Computed values

Crystal; Case; Method; Highest vibrational wavenumber in the harmonic approximation [cm⁻¹]
[Ce(C₂H₄NO₂)(H₂O)₆]²⁺ complex in water; "dodecahedral, doublet, ligand bound by 1 O on N and 1 carbonyl O, protonated at amide N; ligand, in any protonation state: acetohydroxamate"; B3LYP-D4/C-PCM with no outer waters; 3840
[Ca(C₆H₄O₂)(OH)(H₂O)₅]- (solvent: water); "distorted dodecahedral, singlet, ligand bound by 2 phenolic O; ligand, in any protonation state: catecholate"; B3LYP-D4/C-PCM with no outer waters; 3825
aqueous [In(H2PO4)3(H2O)3]; "octahedral, singlet, ligand bound by 3 phosphoryl O, protonated at phosphoryl O ×6; ligand, in any protonation state: phosphate"; B3LYP-D4/C-PCM with no outer waters; 3779
aqueous [Pt(C₂H₃O₂)(OH)₃(H₂O)₂] complex; "octahedral, singlet, ligand bound by 1 carboxyl O; ligand, in any protonation state: acetate"; B3LYP-D4/C-PCM with no outer waters; 3759
[Pt(C₂H₆NO)(H₂O)₂]⁺(aq); "square planar, singlet, ligand bound by 1 alcohol O and 1 amine N; ligand, in any protonation state: ethanolamine"; B3LYP-D4/C-PCM with no outer waters; 3785
[CeBr(H₂O)₈]3+ cation in aqueous media; tricapped trigonal prismatic, singlet; B3LYP-D4/C-PCM with no outer waters; 3820
[Fe(C₄H₄O₆)(OH)(H₂O)₃]- (solvent: water); "distorted trigonal bipyramidal, quintet, ligand bound by 1 carboxyl O, protonated at alcohol O ×2; ligand, in any protonation state: L-tartrate"; B3LYP-D4/C-PCM with no outer waters; 3818
[Sb(C₆H₅O₇)(OH)₃]- (solvent: water); "octahedral, singlet, ligand bound by 1 alcohol O and 2 carboxyl O, protonated at carboxyl O; ligand, in any protonation state: citrate"; B3LYP-D4/C-PCM with no outer waters; 3758
WO₂F₂(OH)₂³⁻ (aq); octahedral, doublet; B3LYP-D4/C-PCM with no outer waters; 3786
[Sr(SO₄)(OH)(H₂O)₅]- (solvent: water); "capped trigonal prismatic, singlet, ligand bound by 1 sulfuryl O; ligand, in any protonation state: sulfate"; B3LYP-D4/C-PCM with no outer waters; 3848
aqueous [MoO(C₆H₄O₂)(C₆H₅O₂)₂] complex; "distorted octahedral, singlet, ligand bound by 4 phenolic O and 1 phenolic OH, protonated at coordinated phenolic O and phenolic O; ligand, in any protonation state: catecholate"; B3LYP-D4/C-PCM with no outer waters; 3756
[Sn(C₃H₃O₄)(H₂O)₃]⁺(aq); "distorted seesaw, singlet, ligand bound by 1 carboxyl O, protonated at carboxyl O; ligand, in any protonation state: malonate"; B3LYP-D4/C-PCM with no outer waters; 3823
[FeBr(H₂O)₅]⁺(aq); octahedral, quintet; B3LYP-D4/C-PCM with no outer waters; 3832
aqueous [MoO2(C3H2O4)(C3H3O4)(OH)]²⁻; "distorted octahedral, singlet, ligand bound by 3 carboxyl O, protonated at carboxyl O; ligand, in any protonation state: malonate"; B3LYP-D4/C-PCM with no outer waters; 3266
[VOF₂(OH)₂]²⁻ dissolved in water; distorted trigonal bipyramidal, doublet; B3LYP-D4/C-PCM with no outer waters; 3788